Simulation summary

β-Si<sub>3</sub>N<sub>4</sub>(0001) with surface densities of 6.0 nm⁻² for NH<sub>2</sub> and 6.0 nm⁻² for NH, band of the symmetric N-H stretch of NH2 bonded to Hf (one mode per cell) at the reacting site before the step N-HfCl2(NH2)* + NH3 → N-HfCl(NH2)2* + HCl (earlier: HfCl4 binds at N-H and loses Cl as HCl, then NH3 replaces the grafted group's Cl with NH2, releasing HCl), lateral cell size 1.5 nm²
functional: DFT (PBEsol)
mean length of the stretching bonds: 1.027 Å

hydroxylated (101) face of α-cristobalite SiO<sub>2</sub> with 4.9 OH nm⁻² present as single silanols, band of the Si-O stretch of O bonded to Mg and Si (the lower in wavenumber of 2 such; one mode per cell) at the reacting site before the step Mg-O-H* + Hf(NMe2)4 → Mg-O-Hf(NMe2)3* + HNMe2 (earlier: MgCp2 binds at O-H and loses Cp as CpH, then H2O replaces the grafted group's Cp with OH, releasing CpH), lateral cell size 1.6 nm²
functional: r²SCAN+rVV10
remark: other bonds also changed, which the equation doesn't show
mean length of the stretching bonds: 1.581 Å
Cartesian force constant between the bond's two atoms (along the bond): 34.5 eV/Å²
share of the named motion in the band: 78 %

clean Si(001)-2×1, with its top two layers of Ge, band of the Ge-H stretch of GeH bonded to three Ge (one mode per cell) at the reacting site after the step AsH3(g) → AsH2* + H* (at the two atoms of one dimer (bare Ge and bare Ge)), 2.4 nm² cell
functional: r²SCAN+rVV10
remark: the product may have lower forms
mean length of the stretching bonds: 1.538 Å
Cartesian force constant between the bond's two atoms (along the bond): 15.3 eV/Å²

clean (0001) surface of ruthenium, band of the symmetric Ru-O stretch of OH bonded to three Ru (one mode per cell) at the reacting site after the step H2O → OH* + H* (H2O dissociates at a bond to H), lateral cell size 1.0 nm²
functional: DFT (PBEsol)
remark: the product may have lower forms
mean length of the stretching bonds: 2.154 Å